Within MACE-MPA-0 (machine-learned potential), AgCuAl4 [I422] is found to have a lowest zone-center optical phonon frequency (negative if imaginary) of 96.03 cm⁻¹. Li1 Pt2 Sn1 [Fm-3m, No. 225] was studied in r2SCAN+rVV10, where its E_form equals -0.63 eV atom⁻¹.